low-density amorphous InGaZnO$_{4}$ (4.75 g/cm³), O atom (bonded to 2 In and 1 Ga; 2.37 Å from the defect) at interstitial H (charge +1; as a hydroxyl; nearest metals Ga at 2.4 Å, Zn at 2.6 Å, Ga at 3.2 Å, In at 3.2 Å and Ga at 3.4 Å) by r2SCAN (remark: such values missed their lab check; a learned potential made the glass; includes a lasting rearrangement of the glass; the sign means little, as η is near 1) => ¹⁷O QCC (C_Q) 4.17 MHz, electric field gradient asymmetry parameter 0.91